## ferroelectric orthorhombic hafnium(IV) oxide, complex formed by a Ti substitutional on Hf and an Al substitutional on Hf
DFT-HSE06 results
total spin moment for q = 0: 1 Bohr magnetons
total spin moment for q = -1: 0 Bohr magnetons
total spin moment for q = -2: 1 Bohr magnetons
total spin moment for q = -3: 2 Bohr magnetons